Within DD-PBE0, H interstitial in an amorphous In-Ge mixed oxide (In:Ge = 5:1 by moles of metal) (remark: a learned potential made the glass; not checked against measurements) is found to have a standard deviation over samples of the transition level (+1/-1, between each charge's most stable site, counting only the hydride at -1) of 0.16 eV. Within HSE06 (relaxed in HSE06), interstitial H in amorphous In-Si oxide (In:Si = 14:1) (remark: a learned potential made the glass; not checked against measurements; the RPA puts such levels lower in energy; some of its traps are shallow in r2SCAN, and may ionise in a larger cell) is found to have a standard deviation over samples of the transition level (+1/-1, between each charge's most stable site) of 0.14 eV.